DFT results

crystal; space group; theory; result
Ge2SbSe3; P21/m; r²SCAN+rVV10; average distance between Se and its 2 nearest neighbours 2.537 angstrom
V2Se3SN6Cl4; P1; r²SCAN+D3(BJ); average distance between Se and its 2 nearest neighbours 1.758 angstrom
BaZnSeS; P2/m; GGA-PBEsol; "average distance between Se and its 2 nearest neighbours 2.488 angstrom; average distance between S and its 2 nearest neighbours 2.357 angstrom"